a free-standing brookite TiO₂(210) slab with 4 cation layers (indexed in a 9.2 × 5.4 × 5.1 Å basis, double-sided HF adsorption, 4 per side per 73 Å² cell) was studied in PBEsol on r2SCAN+rVV10 geometries (remark: not checked against measurements; these methods wrongly put other TiO2 phases below rutile), where its 0 K formation energy E_f relative to bulk rutile (P42/mnm) and HF(g) equals -173.4 meV per cation and its E_rel of the parent bulk (ref. bulk rutile, P42/mnm) equals -41.9 meV per cation.